Computed values

When an In atom (bonded to 6 O; 3.77 Å from the defect) at interstitial H (charge -1; as a hydroxyl; nearest metals In at 2.5 Å, Zn at 2.5 Å, In at 2.8 Å, Ga at 2.9 Å and In at 3.0 Å) in amorphous InGaZnO4 of low density (4.75 g/cm³) is calculated with LAK on r²SCAN geometries (remark: such values missed their lab check, which had only other elements; a learned potential made the glass; metals trap two of the electrons, and in HSE06 such forms are almost never as stable as charge +1; the sign means little, as η is near 1), the quadrupole coupling C_Q of ¹¹⁵In is 221 MHz.